Calculated properties

The band of the symmetric C-H stretch of CH3 bonded to N (one mode per cell) at the reacting site after the step O-HfCl3* + MeNH2 → O-HfCl2(NHMe)* + HCl (earlier: HfCl4 binds at O-H and loses Cl as HCl) on α-cristobalite SiO2(101) with 4.9 single silanols per nm² (1.6 nm² cell) was studied in r²SCAN+rVV10 (remark: not checked against measurements; the product may have lower forms), where its infrared intensity (per cell, field normal to the surface) equals 6.7 km/mol.